LDA gives Mg$_{2}$HfZn$_{6}$ intermetallic in P6/mmm, no. 191 a N(E) within ~0.2 eV of E$_{F}$ of 0.407 states/eV per atom.
HSE06 predicts that vanadium iron antimonide (VFeSb) in P6$_{3}$/mmc, no. 194 has a N(E) within ~0.2 eV of E$_{F}$ of 0.314 states/eV per atom.
r2SCAN+rVV10 predicts that SnTaS$_{3}$Se in P3m1, no. 156 has a N(E) within ~0.2 eV of E$_{F}$ of 0.343 states/eV per atom.
LDA gives MoNi intermetallic in Pmma, no. 51 a N(E) within ~0.2 eV of E$_{F}$ of 0.901 states/eV per atom.
rSCAN predicts that Mn$_{2}$CoGa intermetallic in F$\bar{4}$3m, no. 216 (+3.6% biaxial strain parallel to (001), zero out-of-plane strain) has a N(E) within ~0.2 eV of E$_{F}$ of 0.573 states/eV per atom, a Fermi-surface average of v$_{F}$ of 3.621 10⁵ m/s, a spin polarisation near the Fermi level of -23.61 %, a highest spin magnetic moment among all atomic sites of 3.685 Bohr magnetons, an E$_{strained}$ − E$_{unstrained}$ of 29.46 meV atom⁻¹ and a half-trace of the in-plane stress tensor (compression negative) of 9.355 GPa.
PBEsol predicts that barium aluminum silver germanide (BaAlAgGe$_{2}$) in I$\bar{4}$m2, no. 119 has a N(E) within ~0.2 eV of E$_{F}$ of 0.372 states/eV per atom, an intraband plasma frequency ω$_{p}$ (isotropic average) of 2.959 eV, a Drude ħω_p (ab-plane component) of 2.989 eV, a c-axis unscreened plasma energy of 2.898 eV, an orientationally averaged ρλ figure of merit of 30.61 10⁻¹⁶ Ω m² and a resistivity–mean free path product in the basal plane of 29.72 10⁻¹⁶ Ω m².
rVV10 gives palladium silver arsenide (Pd$_{2}$AgAs) in Fm$\bar{3}$m, no. 225 (lattice parameters set to Pd$_{2}$AgSb values) a N(E) within ~0.2 eV of E$_{F}$ of 0.526 states/eV per atom and a Fermi-surface average of v$_{F}$ of 5.282 10⁵ m/s.
HSE06 predicts that Ga$_{4}$AlN$_{2}$As$_{3}$ in R3m, no. 160 (+1% biaxial strain parallel to (0001), zero out-of-plane strain) has a N(E) within ~0.2 eV of E$_{F}$ of 0.071 states/eV per atom, an E$_{strained}$ − E$_{unstrained}$ of 2.275 meV atom⁻¹ and a half-trace of the in-plane stress tensor (compression negative) of 1.993 GPa.
PBEsol predicts that Ti3Ir2ZnGa2Al in Amm2 has a N(E) within ~0.2 eV of E$_{F}$ of 0.725 states/eV per atom, a Hill-averaged shear modulus G$_{H}$ of 82.99 GPa, a Hill Young's modulus E$_{H}$ of 214.0 GPa, a Voigt-Reuss-Hill Poisson ratio ν$_{VRH}$ of 0.289, a polycrystalline longitudinal elastic wave velocity v$_{l}$ of 5.435 km/s and a polycrystalline transverse sound velocity of 2.960 km/s.
MS2 gives SnCSi in P3m1, no. 156 a N(E) within ~0.2 eV of E$_{F}$ of 0.306 states/eV per atom.
rSCAN gives palladium tin fluoride (PdSnF$_{6}$) in R$\bar{3}$, no. 148 ((0001) in-plane biaxial strain of +0.75%) a N(E) within ~0.2 eV of E$_{F}$ of 0.885 states/eV per atom.
optB86b-vdW gives BaWP3 in C2/m a N(E) within ~0.2 eV of E$_{F}$ of 0.373 states/eV per atom.
HSE12s+SOC gives zirconium nitride (Zr$_{2}$N) in I4$_{1}$/amd, no. 141 a N(E) within ~0.2 eV of E$_{F}$ of 0.337 states/eV per atom.
PBEsol predicts that Pd3In2 in P-3m1 has a N(E) within ~0.2 eV of E$_{F}$ of 0.472 states/eV per atom, an intraband plasma frequency ω$_{p}$ (isotropic average) of 6.569 eV, a Drude ħω_p (ab-plane component) of 6.731 eV, a c-axis unscreened plasma energy of 6.232 eV, an orientationally averaged ρλ figure of merit of 9.998 10⁻¹⁶ Ω m² and a resistivity–mean free path product in the basal plane of 9.314 10⁻¹⁶ Ω m².
HSEsol gives RhAg$_{5}$ intermetallic in P4/mmm, no. 123 a N(E) within ~0.2 eV of E$_{F}$ of 0.335 states/eV per atom, a spin polarisation near the Fermi level of -32.49 % and a highest spin magnetic moment among all atomic sites of 1.253 Bohr magnetons.
rSCAN predicts that AgAl4 in P-6m2 has a N(E) within ~0.2 eV of E$_{F}$ of 0.366 states/eV per atom.
r2SCAN+rVV10 predicts that tin monotelluride in Pnma, no. 62 (at a pressure of 4 GPa) has a N(E) within ~0.2 eV of E$_{F}$ of 0.049 states/eV per atom.
HSE06 predicts that Ga$_{2}$AlBSb$_{4}$ in P3m1, no. 156 has a N(E) within ~0.2 eV of E$_{F}$ of 0.021 states/eV per atom.
SCAN gives LaScPS in R3m, no. 160 (lattice parameters set to LaYPS values) a N(E) within ~0.2 eV of E$_{F}$ of 0.407 states/eV per atom and a Fermi-surface average of v$_{F}$ of 5.590 10⁵ m/s.
HSE06 predicts that ZnLi$_{3}$ intermetallic in I4/mmm, no. 139 has a N(E) within ~0.2 eV of E$_{F}$ of 0.331 states/eV per atom and a Fermi-surface average of v$_{F}$ of 9.824 10⁵ m/s.
PBEsol gives cobalt platinum nitride (Co$_{3}$PtN) in Pm$\bar{3}$m, no. 221 a N(E) within ~0.2 eV of E$_{F}$ of 1.022 states/eV per atom, a spin polarisation near the Fermi level of -63.71 %, a Hill-averaged shear modulus G$_{H}$ of 116.3 GPa, a Hill Young's modulus E$_{H}$ of 304.6 GPa, an elastic stiffness coefficient c$_{11}$ of 459.5 GPa and an elastic stiffness coefficient c$_{12}$ of 169.2 GPa.
HSEsol predicts that PdSi2 in I4/mcm (on the lattice of CoSi2) has a N(E) within ~0.2 eV of E$_{F}$ of 0.168 states/eV per atom.
HSE06 predicts that MoZn$_{3}$ intermetallic in Pm$\bar{3}$m, no. 221 has a N(E) within ~0.2 eV of E$_{F}$ of 0.178 states/eV per atom and a Fermi-surface average of v$_{F}$ of 5.955 10⁵ m/s.
r²SCAN predicts that YPtAl intermetallic in P$\bar{6}$2m, no. 189 (remark: doubtful: the average over energy may be far from the value at the Fermi level itself, and can even change the other way) has a N(E) within ~0.2 eV of E$_{F}$ of 0.580 states/eV per atom.
vdW-DF3-opt2 predicts that Heusler HfPd$_{2}$Sn in Fm$\bar{3}$m, no. 225 has a N(E) within ~0.2 eV of E$_{F}$ of 0.405 states/eV per atom and a Fermi-surface average of v$_{F}$ of 5.484 10⁵ m/s.
MS-PBEl gives VMo$_{5}$ intermetallic in Cmmm, no. 65 a N(E) within ~0.2 eV of E$_{F}$ of 0.514 states/eV per atom.
LDA gives cobalt bismuth sulfide (CoBiS) in Pmn2$_{1}$, no. 31 a N(E) within ~0.2 eV of E$_{F}$ of 0.463 states/eV per atom.
HISS gives FeRh$_{3}$Al$_{2}$ intermetallic in P4/mmm, no. 123 (+3% [100] uniaxial strain, lateral dimensions fixed) a N(E) within ~0.2 eV of E$_{F}$ of 0.183 states/eV per atom, a spin polarisation near the Fermi level of -34.31 %, a highest spin magnetic moment among all atomic sites of 3.566 Bohr magnetons, an E$_{strained}$ − E$_{unstrained}$ of 8.144 meV atom⁻¹ and an axial stress under uniaxial loading (tensile positive) of 10.20 GPa.
HSE06 predicts that ytterbium nickel silicide (YbNi$_{2}$Si$_{2}$) in I4/mmm, no. 139 ((100) in-plane biaxial strain of +1.5%) has a N(E) within ~0.2 eV of E$_{F}$ of 0.483 states/eV per atom, an E$_{strained}$ − E$_{unstrained}$ of 3.947 meV atom⁻¹ and a half-trace of the in-plane stress tensor (compression negative) of 3.008 GPa.
TM gives V$_{2}$In intermetallic in I4/mmm, no. 139 (ε_[001] = -1.5%, uniaxial) a N(E) within ~0.2 eV of E$_{F}$ of 0.736 states/eV per atom and a Fermi-surface average of v$_{F}$ of 3.316 10⁵ m/s.
HSE06 gives barium copper silicide (BaCu$_{2}$Si) in Pmmn, no. 59 a N(E) within ~0.2 eV of E$_{F}$ of 0.216 states/eV per atom.
AM05 gives Y$_{2}$RuZn$_{2}$ intermetallic in I4/mmm, no. 139 (remark: doubtful) a N(E) within ~0.2 eV of E$_{F}$ of 0.384 states/eV per atom.